Computed values

- trigonal Pd-Cu-Al compound Pd4Cu3Al9 in P-3m1, #164: r²SCAN atomic volume 14.8 Å³ per atom
- W2As3 in C2/m: r²SCAN K0 144 GPa
- YTiSbO6 in P312: HSE06 calculated band gap 4.64 eV
- trigonal rubidium hafnium nitride RbHf2N3 in P-3m1, #164: GGA-PBEsol modulus of elasticity in shear 84 GPa, modulus of elasticity 211 GPa
- rhombohedral iridium molybdenum oxide Ir2Mo3O12 in R-3c, #167: HSE06 calculated band gap 2.78 eV
- rhombohedral ordered In1.875Ga0.125O3 in R-3, #148: r²SCAN ρ_calc 7.01 g/cm3, signed distance to the hull of all other phases (positive above) 9 meV per atom, crystal binding energy relative to isolated atoms 4.51 eV atom⁻¹
- monoclinic CuAu5Tl3As4P2 in P2_1/m, #11: r²SCAN modulus of elasticity in shear 18 GPa, modulus of elasticity 48 GPa
- (100)-oriented monoclinic manganese gallium oxide MnGaO3 surface in C2/m, #12, slab: large: the study of adsorption in HSE06+D4 (starting from r2SCAN's structures) HSE06-D4 adsorption energy of OH 1.47 eV
- monoclinic ordered In0.25Ga0.75N in Cm, #8: HSE06 enthalpy of formation -0.35 eV atom⁻¹
- monoclinic strontium carbide SrC2 in C2/m, #12: r²SCAN ρ_calc 3.19 g/cm3, signed distance to the hull of all other phases (positive above) 8 meV per atom, crystal binding energy relative to isolated atoms 5.81 eV atom⁻¹ [lab value: SrC2 (I4/mmm): density = 3.285 g/cm³ (X-ray)]
- tetragonal ordered CaSe0.5S0.5 in P-4m2, #115: r2SCAN+rVV10 enthalpy of formation -2.06 eV atom⁻¹
- monoclinic gallium chromium sulfide Ga2Cr5S8 in C2/m, #12: r²SCAN proportion of the equilibrium particle surface occupied by the dominant facet type 57 %, equilibrium morphology flatness 2.26
- orthorhombic lithium mercury chloride Li2HgCl4 in Imma, #74: r2SCAN+rVV10 K0 31 GPa
- delafossite YCuO2 in R-3m, #166: r²SCAN enthalpy of formation -2.59 eV atom⁻¹
- orthorhombic Cu2W4O11Te2 in Cmcm, #63: r²SCAN atomic volume 15.9 Å³ per atom
- tetragonal Sr24B7N23 in P4mm, #99: r²SCAN net spin moment 0.00 μB per atom
- GdSiPN4 in I-4: r²SCAN (remark: the magnetic order is undecided) net spin moment 1.00 μB per atom
- monoclinic tungsten carbide W35C36 in Cm, #8: r²SCAN modulus of elasticity in shear 268 GPa, modulus of elasticity 652 GPa
- Rh3SnBi in Pnma, (001) surface: r²SCAN (remark: on (001), next to Rh) dissociative adsorption barrier of gas-phase CO2 (r2SCAN) 0.72 eV, activation barrier Ea for CO2(ads) dissociation calculated with the r2SCAN functional 0.90 eV, transition-state energy ETS for dissociative adsorption of CO2 (r²SCAN) 0.72 eV
- (110)-oriented half-Heusler FeZrTe surface, atoms: as cut: HSE06, as a correction to r2SCAN+rVV10 IP (HSE06) 4.06 eV, electron affinity (EA) from the HSE06 hybrid functional 2.26 eV
- orthorhombic silver zinc aluminum fluoride Ag2ZnAlF7 in Imma, #74: r²SCAN enthalpy of formation -2.57 eV atom⁻¹
- orthorhombic MgB2C2 in Pbcn, #60: GGA-PBEsol net spin moment 0.00 μB per atom
- K6O(SO4)2 in Fm-3m: HSE06 net spin moment 0.00 μB per atom
- orthorhombic K3LiMgAlSbAs2 in Ibam, #72: r2SCAN+rVV10 ρ_calc 3.09 g/cm3, signed distance to the hull of all other phases (positive above) 26 meV per atom, crystal binding energy relative to isolated atoms 2.85 eV atom⁻¹